amorphous HfO$_{2}$ with 6.7 OH per 100 Å² of surface, H2O adsorbed on a full inhibitor layer of ethanethiol (bound by EtSH + OH* → C2H5S* + H2O; 3.3 per nm²), 1.19 nm² cell, gas at 10 Pa by transition-state theory on HSE06-D3(BJ)//r2SCAN+rVV10 (remark: r2SCAN+rVV10 missed its lab check on layers' densities and losses; one patch of a glass that a learned potential made; the reference surface relaxed to a lower form) → log10 θ$_{mol}$,eq (fractional, non-reactive) at 250 °C -6.5
bare Ru(0001), reaction Cu(hfac)2 → C10HCuF12O4* + H* (by C-H scission; Cu(hfac)2 = bis(hexafluoroacetylacetonato)copper) at a full inhibitor layer of (dimethylamino)trimethylsilane (bound by SiMe3(NMe2) → SiC5H14N* + ½ H2; 1.9 per nm²), 1.57 nm² cell by r2SCAN+rVV10 (remark: an unconfirmed saddle; the inhibitors move aside, over an unknown barrier) → reacting C–H bond distance at the saddle point 1.70 Å, reacting H–Ru bond distance at the saddle point 1.64 Å, reacting C–Ru bond distance at the saddle point 2.25 Å
dried amorphous SiO$_{2}$ surface exposing strained Si sites (free OH density 1.4 nm⁻²), bis(ethylcyclopentadienyl)ruthenium adsorbed on a full inhibitor layer of butanethiol (bound by BuSH → C4H9S* + H*; 0.7 per nm²), 1.45 nm² cell, gas at 10 Pa by transition-state theory on rev-vdW-DF2//r2SCAN+rVV10 (remark: not checked against measurements; one patch of a glass that a learned potential made; the slab has a lower form; with estimated vibrations) → log10 θ$_{mol}$,eq (fractional, non-reactive) at 250 °C -7.3
bare tungsten(110), H2O adsorbed on a full inhibitor layer of butanoic acid (bound by nPrCOOH → C4H7O* + O* + ½ H2; 4.0 per nm²), 1.48 nm² cell by r2SCAN+rVV10 (remark: this method missed its lab check on layers' densities and losses) → energy of molecular adsorption, with negative values meaning bound -0.54 eV
clean TiN(100) surface, full inhibitor layer of p-toluidine (bound by toluidine → C7H8N* + ½ H2), 1.78 nm² cell, 5.6 molecules per nm² by r2SCAN+rVV10 (remark: this method missed its lab check on layers' densities and losses) → mean reaction energy per molecule -1.15 eV